formula & symmetry & theory & result \\
\hline
MgCoGe & Pnma & r2SCAN meta-GGA & mean atomic volume 14.6 Å3/atom \\
LiOsSi & Pnma & r2SCAN meta-GGA & mean atomic volume 13.6 Å3/atom \\
LaGaN2 & I-42d & r2SCAN meta-GGA & magnetization M 0.00 μ_B/atom \\
PbSb2F12 & Pa-3 & r2SCAN meta-GGA & magnetization M 0.00 μ_B/atom \\
K5Na7O6 & C2 & r2SCAN meta-GGA & magnetization M 0.00 μ_B/atom \\
U4CPS2 & R-3m & r2SCAN meta-GGA & formation energy -1.28 eV/atom \\
MnSnO2(OH)2 & Pc & r²SCAN+rVV10 & magnetization M 0.00 μ_B/atom \\
RbFeCrSe2 & I-4m2 & r2SCAN meta-GGA & formation energy -0.78 eV/atom \\